First-principles data

When GaAl4N2As3 (11-20) (R3m, No. 160) (film thickness 5.5 Å) is calculated with HSE06 (remark: doubtful: it includes the strain energy of another functional's geometry), the surface energy is 0.5 J m-2.
When Cu2InAlTe4 (1 0 0) (I-4, No. 82) (film thickness 12.2 Å) is calculated with r2SCAN, the calculated energy gap is 1.2 eV.
When PtPd2Ni5 (Pmm2, No. 25) is calculated with r2SCAN, the unit-cell edge length a is 3.599 Å, the b-axis length is 3.714 Å and the unit-cell edge length c is 7.418 Å.
We ran PBEsol on the (101) surface of CaFe2Si2 (I4/mmm) (7.2 Å film) and found that its surface energy is 2.0 J m-2.
When a neutral Rh-on-Co antisite in Y2RhCoC (P4/mmm) (30-atom cell) is calculated with r2SCAN, the D(E) averaged from about 0.4 eV below to about 0.4 eV above EF is 0.576 states/eV per atom.
When substitutional Fe on the Pt site in L12 Pt3In (Pm-3m, No. 221) (sublattice concentration 1/24) is calculated with HSE06, the D(E) averaged from about 0.4 eV below to about 0.4 eV above EF is 0.414 states/eV per atom, the spin polarisation in the vicinity of the Fermi level is -13.36 %, the M_tot per cell is 6.777 μ_B and the maximum atom-resolved spin moment is 3.808 μ_B.
We ran mBEEF on NiPtBi2 (10-10) (P-3m1, No. 164) (film thickness 11.1 Å) (remark: doubtful: it includes the strain energy of another functional's geometry) and found that its surface energy is 0.7 J m-2.
We ran r2SCAN on S substituting for Te (site 3 of 4) in Cd2ZnSeTe2 (P3m1) (1 in 16) and found that its energy of substitution is -0.6 eV.
When the (10-11) surface of BaSi2 (P6/mmm) (8.7 Å film) is calculated with r²SCAN+SOC (remark: doubtful: the reference from which the result counts may be unsound), the surface energy is 0.4 J m-2.
We ran r2SCAN on substitutional S on the N site (site 4 of 7) in Zr2Ti2Cr3N7 (R3m, No. 160) (doped with 14.3% sulfur) and found that its D(E) averaged from about 0.4 eV below to about 0.4 eV above EF is 0.351 states/eV per atom, its spin polarisation in the vicinity of the Fermi level is 2.07 %, its M_tot per cell is 7.41 μ_B and its maximum atom-resolved spin moment is 2.562 μ_B.
When a nanosheet of NbSnS4 (C2/m, No. 12) (layer number N = 1) is calculated with r²SCAN+D3(BJ), the formation energy per atom is -0.8 eV atom⁻¹.
We ran MACE-MPA-0 (machine-learned potential) on the (11-20) surface of KGdS2 (R-3m) (8.1 Å film) and found that its surface energy is 0.7 J m-2.
We ran PBEsol on Ta3NbV6Si6 (Amm2, No. 38) and found that its K0 is 215 GPa.
We ran LDA on the (11-20) surface of TiMnSb (P63/mmc) (4.5 Å film) (remark: doubtful: it includes the strain energy of another functional's geometry) and found that its surface energy is 1.1 J m-2.
We ran LDA on Ti2NbCo (1 1 0) (P4/mmm, No. 123) (film thickness 6.4 Å) (remark: doubtful: it includes the strain energy of another functional's geometry) and found that its surface energy is 2.5 J m-2.
When the (010) surface of V3Mo2Ru (Cmmm) (12.8 Å film) is calculated with PBEsol, the calculated energy gap is 0.0 eV.